At the MACE-MPA-0 (machine-learned potential) level, Cs5AuBr4 (I4/mmm, no. 139) shows an elastic constant C44 of 2.14 GPa, a Poisson's ratio (Hill average) of 0.310, a longitudinal speed of sound in a polycrystal of 1.875 km/s, a transverse speed of sound in a polycrystal of 0.983 km/s and an elastic Debye temperature of 89.36 K.
According to MACE-MPA-0+D3(BJ) (machine-learned potential), InSbO3 (R-3, no. 148) has an elastic constant C44 of 8.40 GPa and a Poisson's ratio (Hill average) of 0.282.